When the initial uptake of isopropoxodimethylaluminium with no inhibitor on TiN(111) with a monolayer of O occupying the next N sites and an H:O ratio of 1:3 in that layer, versus amorphous SiO2 with 4.1 OH per nm² (precursor partial pressure 10 Pa) is calculated with transition-state theory on rev-vdW-DF2//r2SCAN+rVV10 (no better than guessing on published processes) (remark: this method missed its lab check on sticking probabilities; first steps on ideal surfaces, not a film's selectivity; one patch of a glass that a learned potential made; the reference surface relaxed to a lower form; the slab has a lower form; this approach missed its lab check on selectivity; uptake on SiO2 may be too high), the log10 of the uptake rate on oxidised TiN over that on SiO2 at 150 °C is 0.0, the log10 of the uptake rate on oxidised TiN over that on SiO2 at 250 °C is 0.0 and the log10 of the uptake rate on oxidised TiN over that on SiO2 at 350 °C is 0.0.